trigonal ScInAl₂N₄ [P3m1, No. 156], neutral missing Al atom (site 3 of 4), 48-atom supercell by DFT-HSE06 => calculated gap between filled and empty levels 0.569 eV, net spin moment of the cell 3 μB, largest spin moment on one atom 0.633 μB